Computed values

[DD-RSH-CAM] tetragonal zirconium oxide, point defect In_Zr (remark: this charge state isn't settled): magnitude of the In displacement from its lattice site for defect charge +1 = 0.13 angstrom